Calculated properties

compound; system; theory; remark; result
oxygen vacancy in amorphous InGaZnO4; sample mean; HISS + transition-state theory with r²SCAN prefactors; "a learned potential made the glass; not checked against measurements"; activation energy of the defect's diffusivity (charge +2, 100 to 400 °C) 1.54 eV
H interstitial in 4:1:1 (In:Ga:Zn) amorphous In-Ga-Zn oxide; sample #2, 174 atoms; DD-PBE0 + transition-state theory with r²SCAN prefactors; "a learned potential made the glass; the activation energy is too high, to judge by measurements"; "activation energy of the defect's diffusivity (charge +1, 100 to 400 °C) 1.22 eV; log10 of the diffusivity's Arrhenius prefactor in cm²/s (charge +1, 100 to 400 °C) -1.9"
an O vacancy in amorphous In-Zn oxide (In:Zn = 1:5); 150-atom sample no. 2; r²SCAN + transition-state theory; "a learned potential made the glass; not checked against measurements; a lower path may be missing"; "activation energy of the defect's diffusivity (charge +2, 100 to 400 °C) 1.69 eV; log10 of the diffusivity's Arrhenius prefactor in cm²/s (charge +2, 100 to 400 °C) -0.4"
H interstitial in 3:1:2 (In:Ga:Zn) amorphous In-Ga-Zn oxide; sample #2, 168 atoms; DD-PBE0 + transition-state theory with r²SCAN prefactors; "a learned potential made the glass; the activation energy is too high, to judge by measurements; the highest saddle's energy is only estimated"; "activation energy of the defect's diffusivity (charge +1, 100 to 400 °C) 1.55 eV; log10 of the diffusivity's Arrhenius prefactor in cm²/s (charge +1, 100 to 400 °C) -1.1"
hydrogen interstitial (H_i) in amorphous In-Ga oxide with In:Ga = 1:2; sample #3, 180 atoms; HSE06 (relaxed in HSE06) + transition-state theory with r²SCAN prefactors; "a learned potential made the glass; the activation energy is too high, to judge by measurements"; "activation energy of the defect's diffusivity (charge +1, 100 to 400 °C) 1.17 eV; log10 of the diffusivity's Arrhenius prefactor in cm²/s (charge +1, 100 to 400 °C) -1.1"
hydrogen interstitial (H_i) in amorphous In-Zn oxide with In:Zn = 2:1; sample #3, 168 atoms; HSE06 (relaxed in HSE06) + transition-state theory with r²SCAN prefactors; "a learned potential made the glass; the activation energy is too high, to judge by measurements; the highest saddle's energy is only estimated"; "activation energy of the defect's diffusivity (charge +1, 100 to 400 °C) 1.63 eV; log10 of the diffusivity's Arrhenius prefactor in cm²/s (charge +1, 100 to 400 °C) -2.0"
H interstitial in 2:3:1 (In:Ga:Zn) amorphous In-Ga-Zn oxide; sample #4, 174 atoms; r²SCAN + transition-state theory; "a learned potential made the glass; the activation energy is too high, to judge by measurements"; "activation energy of the defect's diffusivity (charge +1, 100 to 400 °C) 1.28 eV; log10 of the diffusivity's Arrhenius prefactor in cm²/s (charge +1, 100 to 400 °C) -2.1"
interstitial H in amorphous In-Ga oxide (In:Ga = 1:1); 180-atom sample no. 1; HSE06 + transition-state theory with r²SCAN prefactors; "a learned potential made the glass; the activation energy is too high, to judge by measurements"; "activation energy of the defect's diffusivity (charge +1, 100 to 400 °C) 1.40 eV; log10 of the diffusivity's Arrhenius prefactor in cm²/s (charge +1, 100 to 400 °C) -1.4"
H interstitial in 1:3:6 (In:Ga:Zn) amorphous In-Ga-Zn oxide; sample #4, 154 atoms; HSE06 (relaxed in HSE06) + transition-state theory with r²SCAN prefactors; "a learned potential made the glass; the activation energy is too high, to judge by measurements"; "activation energy of the defect's diffusivity (charge +1, 100 to 400 °C) 1.00 eV; log10 of the diffusivity's Arrhenius prefactor in cm²/s (charge +1, 100 to 400 °C) -1.4"
a-In2O3 with interstitial H; sample mean; HSE06 (relaxed in HSE06) + transition-state theory with r²SCAN prefactors; "a learned potential made the glass; the activation energy is too high, to judge by measurements"; activation energy of the defect's diffusivity (charge +1, 100 to 400 °C) 1.23 eV
hydrogen interstitial (H_i) in amorphous Ga-Zn oxide with Ga:Zn = 2:1; sample #6, 168 atoms; HISS + transition-state theory with r²SCAN prefactors; "a learned potential made the glass; the activation energy is too high, to judge by measurements"; "activation energy of the defect's diffusivity (charge +1, 100 to 400 °C) 1.30 eV; log10 of the diffusivity's Arrhenius prefactor in cm²/s (charge +1, 100 to 400 °C) -1.3"
hydrogen interstitial (H_i) in amorphous Ga-Zn oxide with Ga:Zn = 5:1; sample #3, 174 atoms; r²SCAN + transition-state theory; "a learned potential made the glass; the activation energy is too high, to judge by measurements"; "activation energy of the defect's diffusivity (charge +1, 100 to 400 °C) 1.30 eV; log10 of the diffusivity's Arrhenius prefactor in cm²/s (charge +1, 100 to 400 °C) -1.1"
hydrogen interstitial (H_i) in amorphous In-Zn oxide with In:Zn = 1:2; sample #7, 156 atoms; HSE06 (relaxed in HSE06) + transition-state theory with r²SCAN prefactors; "a learned potential made the glass; the activation energy is too high, to judge by measurements; a lower path may be missing"; "activation energy of the defect's diffusivity (charge +1, 100 to 400 °C) 1.21 eV; log10 of the diffusivity's Arrhenius prefactor in cm²/s (charge +1, 100 to 400 °C) -0.9"
an O vacancy in amorphous In-Ga-Zn oxide (In:Ga:Zn = 2:1:1); 171-atom sample no. 5; HISS + transition-state theory with r²SCAN prefactors; "a learned potential made the glass; not checked against measurements"; "activation energy of the defect's diffusivity (charge +2, 100 to 400 °C) 1.66 eV; log10 of the diffusivity's Arrhenius prefactor in cm²/s (charge +2, 100 to 400 °C) -1.2"
interstitial H in amorphous In-Zn oxide (In:Zn = 1:3); 153-atom sample no. 4; DD-PBE0 + transition-state theory with r²SCAN prefactors; "a learned potential made the glass; the activation energy is too high, to judge by measurements; the highest saddle's energy is only estimated"; "activation energy of the defect's diffusivity (charge +1, 100 to 400 °C) 1.02 eV; log10 of the diffusivity's Arrhenius prefactor in cm²/s (charge +1, 100 to 400 °C) -1.1"
interstitial H in amorphous In-Ga-Zn oxide (In:Ga:Zn = 1:1:2); 162-atom sample no. 8; r²SCAN + transition-state theory; "a learned potential made the glass; the activation energy is too high, to judge by measurements"; "activation energy of the defect's diffusivity (charge +1, 100 to 400 °C) 1.07 eV; log10 of the diffusivity's Arrhenius prefactor in cm²/s (charge +1, 100 to 400 °C) -1.8"
hydrogen interstitial (H_i) in amorphous In-Ga oxide with In:Ga = 1:5; sample #5, 180 atoms; HSE06 + transition-state theory with r²SCAN prefactors; "a learned potential made the glass; the activation energy is too high, to judge by measurements"; "activation energy of the defect's diffusivity (charge +1, 100 to 400 °C) 1.18 eV; log10 of the diffusivity's Arrhenius prefactor in cm²/s (charge +1, 100 to 400 °C) -1.6"
interstitial H in amorphous In-Ga-Zn oxide (In:Ga:Zn = 3:2:1); 174-atom sample no. 8; HSE06 + transition-state theory with r²SCAN prefactors; "a learned potential made the glass; the activation energy is too high, to judge by measurements"; "activation energy of the defect's diffusivity (charge +1, 100 to 400 °C) 1.02 eV; log10 of the diffusivity's Arrhenius prefactor in cm²/s (charge +1, 100 to 400 °C) -1.9"
O vacancy in amorphous Ga–Zn–O with a cation ratio Ga:Zn of 1:2; sample #2, 156 atoms; HISS + transition-state theory with r²SCAN prefactors; "a learned potential made the glass; not checked against measurements; corrected for the glass's own relaxation"; "activation energy of the defect's diffusivity (charge +2, 100 to 400 °C) 1.90 eV; log10 of the diffusivity's Arrhenius prefactor in cm²/s (charge +2, 100 to 400 °C) -2.9"
oxygen vacancy in 2:1:3 amorphous In-Ga-Zn oxide (In:Ga:Zn cation ratio); sample mean; r²SCAN + transition-state theory; "a learned potential made the glass; not checked against measurements"; activation energy of the defect's diffusivity (charge +2, 100 to 400 °C) 1.34 eV
an O vacancy in amorphous In-Ga-Zn oxide (In:Ga:Zn = 5:1:3); mean over samples; HSE06 (relaxed in HSE06) + transition-state theory with r²SCAN prefactors; "a learned potential made the glass; not checked against measurements"; activation energy of the defect's diffusivity (charge +2, 100 to 400 °C) 1.40 eV
H interstitial in 5:1:6 (In:Ga:Zn) amorphous In-Ga-Zn oxide; sample #4, 162 atoms; HISS + transition-state theory with r²SCAN prefactors; "a learned potential made the glass; the activation energy is too high, to judge by measurements"; "activation energy of the defect's diffusivity (charge +1, 100 to 400 °C) 1.11 eV; log10 of the diffusivity's Arrhenius prefactor in cm²/s (charge +1, 100 to 400 °C) -1.5"
a-Ga2O3 with interstitial H; sample #7, 180 atoms; DD-PBE0 + transition-state theory with r²SCAN prefactors; "a learned potential made the glass; the activation energy is too high, to judge by measurements"; "activation energy of the defect's diffusivity (charge +1, 100 to 400 °C) 1.24 eV; log10 of the diffusivity's Arrhenius prefactor in cm²/s (charge +1, 100 to 400 °C) -1.7"
H interstitial in 1:3:2 (In:Ga:Zn) amorphous In-Ga-Zn oxide; sample #4, 168 atoms; DD-PBE0 + transition-state theory with r²SCAN prefactors; "a learned potential made the glass; the activation energy is too high, to judge by measurements"; "activation energy of the defect's diffusivity (charge +1, 100 to 400 °C) 1.26 eV; log10 of the diffusivity's Arrhenius prefactor in cm²/s (charge +1, 100 to 400 °C) -1.4"